Crystal & Symmetry & System & Functional & Result \\
\hline
BaNb$_{2}$O$_{3}$(PO$_{4}$)$_{2}$ & R-3m, rhombohedral & positive charge carriers (holes) & HSE06 with spin–orbit coupling & thermopower at 900 K for a doping level of 1e+18 cm⁻³ 825 uV/K; thermopower at 900 K for a doping level of 1e+19 cm⁻³ 626 uV/K; thermopower at 900 K for a doping level of 1e+20 cm⁻³ 428 uV/K; thermopower at 900 K for a doping level of 1e+21 cm⁻³ 229 uV/K \\
YAgSe$_{2}$ & P-42$_{1}$m, tetragonal & positive charge carriers (holes) & r2SCAN with spin–orbit coupling & thermopower at 900 K for a doping level of 1e+18 cm⁻³ 590 uV/K; thermopower at 900 K for a doping level of 1e+19 cm⁻³ 394 uV/K; thermopower at 900 K for a doping level of 1e+20 cm⁻³ 216 uV/K; thermopower at 900 K for a doping level of 1e+21 cm⁻³ 136 uV/K \\
BaCu(SeO3)2 & C2/c & at 300 K & r2SCAN & frequency below which phonons contribute 50% of κ$_{L}$ 46 cm-1; frequency below which phonons contribute 90% of κ$_{L}$ 234 cm-1 \\
Sr2Cu3AlGe4 & P-4m2 & - & r2SCAN & temperature coefficient of resistance (TCR) at 300 K 0.36 % per K; electrical resistivity at 77 K 3.7 μΩ·cm; resistivity of a 8 nm nanowire along the most favorable of the three axes at 300 K 32 μΩ·cm; current-weighted electron mean free path at 300 K 9.0 nm; Drude momentum relaxation time at 300 K 12 fs; electronic thermal conductivity LσT at 300 K (Wiedemann–Franz) 35 W/m-K \\
Ba3Ag2Te4 & C2/m & - & r2SCAN+rVV10 and r2SCAN & frequency of the most intense IR-active phonon 96 cm-1; I$_{IR}$ of the strongest band 258 km/mol; summed IR intensity ΣI_IR 1147 km/mol; highest LO frequency of the IR-active modes 150 cm-1 \\
MoAl5 & P6322 & - & r2SCAN & single-axis rms displacement u$_{rms}$ (Mo, 0 K) 0.032 angstrom; single-axis rms displacement u$_{rms}$ (Al, 0 K) 0.050 angstrom \\
Bi2ScInO6 & R3 & - & r2SCAN & Raman shift of the strongest line 76 cm-1; Raman peak area percent (strongest line) 24; scattering efficiency of the most intense Raman band 720 ×10⁻⁹ per cm per sr; sum of the scattering efficiencies of all Raman lines 3000 ×10⁻⁹ per cm per sr; directionally averaged high-frequency permittivity 5.36 \\
BaVSi2O7 & Cmcm & at 300 K & r2SCAN+U & cutoff frequency for 50% of the phonon heat transport in 100 nm grains 96 cm-1; cutoff frequency for 90% of the phonon heat transport in 100 nm grains 391 cm-1 \\